Simulation summary

Sc6ZnTe2 (P-62m) by DFT-r2SCAN → density 4.88 g/cm^3, decomposition energy (negative if stable) 12 meV/atom, cohesion energy 4.06 eV per atom, electronic density of states at the Fermi level N(E_F) 0.98 per eV per atom
monoclinic Ba1 Ga2 O4 (P21) by DFT-r2SCAN → density 5.12 g/cm^3, decomposition energy (negative if stable) 7 meV/atom, cohesion energy 5.17 eV per atom
Tm3CdN (Pm-3m) by DFT-r2SCAN → density 10.03 g/cm^3, decomposition energy (negative if stable) -43 meV/atom, electronic density of states at the Fermi level N(E_F) 0.24 per eV per atom
LiHf7N8 (Fm-3m) by DFT-r2SCAN → density 12.46 g/cm^3, decomposition energy (negative if stable) 9 meV/atom, cohesion energy 7.14 eV per atom, electronic density of states at the Fermi level N(E_F) 0.19 per eV per atom